Simulation summary

Calculations on rhombohedral Ba₂BiTaO₆ (at 4 GPa) with DD-RSH-CAM yield an absorption edge at α = 10 μm⁻¹ of 4.661 eV, a reflectance (589 nm) of 13.90 %, a real part of the complex refractive index at 589 nm of 2.189, a k at 589 nm of 0.000, a real part of the complex refractive index at 193 nm of 3.046 and a k at 193 nm of 0.906. Calculations on C₈H₆N₂S₆ in P2₁/c (at 1.5 GPa) with optB88-vdW yield an electron effective mass m* of 0.51 m0. With PBEsol, we obtain for Ge₇Si₆C₃ in R3m a ΔH_f of 0.40 eV/atom. Calculations on MgCd3Se2Te2 in Cmm2 with LDA yield a hole effective mass (harmonic mean over directions) of 0.200 m0. Calculations on SrSb4 in P21/c with PBEsol yield an average Sr-site bond length (6 nearest neighbors) of 3.355 Å. With PET-OMat-S (machine-learned potential), we obtain for PuCo₂ in Fd3̄m (remark: doubtful: the cell is unstable against strain in DFT) a modulus of rigidity (Hill average) of 36.43 GPa, a VRH Young's modulus of 95.43 GPa, a single-crystal elastic constant C11 of 138.2 GPa, a single-crystal elastic constant C12 of 56.29 GPa, a single-crystal elastic constant C44 of 33.69 GPa and a Poisson's ratio (Hill) of 0.310. With TPSS, we obtain for CsPbSb in P6₃mc an atomic volume of 44.6 Å³/atom. With rev-vdW-DF2, we obtain for 2H-niobium disulfide in P6₃/mmc (+2.25% biaxial strain in the (0001) plane) an atomic volume of 19.5 Å³/atom. Calculations on C15 CaPt₂ in Fd3̄m (on the lattice of CaRh2) with r2SCAN yield a frequency of the lowest Γ-point optical mode (negative values denote imaginary frequencies) of 70.09 cm⁻¹. Calculations on Zr₂Mo₃WO₁₆ in P1 (-0.5% biaxial strain in the (001) plane) with r2SCAN yield an atomic volume of 13.0 Å³/atom. With HSE06+D3, we obtain for C₈H₆Se₂ in P2₁/c (at 4 GPa) a maximum first-shell bond length around selenium of 1.862 Å and a volume change of -19.66 %. With optB88-vdW, we obtain for Mn₂Fe₅In in I4/mmm a total magnetic moment per atom of 1.38 Bohr magnetons per atom. Calculations on Pd3PtNi6 in Cm (Cm order with 36% unlike pairs) with PET-OMat-S (machine-learned potential) yield a relative energy vs. the Pm ordering with 54% heteroatomic pairs of -11.52 meV/atom. With PET-OMAD-S (machine-learned potential), we obtain for Ag₃TlGa₂Se₆ in C2/m an atomic volume of 20.7 Å³/atom. Calculations on Ba₂LaRuO₆ in R3̄ (+3% uniaxial strain along [0001]) with PBEsol yield a total magnetic moment per atom of 0.30 Bohr magnetons per atom. With HSE06, we obtain for Rb₂Cu₂STe in Amm2 (-1.5% uniaxial strain along [010]) a maximum first-shell bond length around tellurium of 2.453 Å.